Q: What does LDA on r²SCAN+rVV10 geometries give for an unsupported 6-cation-layer Hf<sub>0.5</sub>Zr<sub>0.5</sub>O<sub>2</sub> (111) slab cleaved from the monoclinic P21/c phase (plane-by-plane Hf–Zr alternation, no passivation, Y_Hf ×2 and V_O ×1 per 49 Å², dopants in the outermost cation plane) (remark: not checked against measurements)?
A: The energy of solution of cubic bixbyite Y<sub>2</sub>O<sub>3</sub> with formation of monoclinic HfO<sub>2</sub> is -0.266 eV per Y and the dopant-induced shift in the vacuum-level step ΔE<sub>vac</sub> (dopant side minus far side) is -0.33 eV.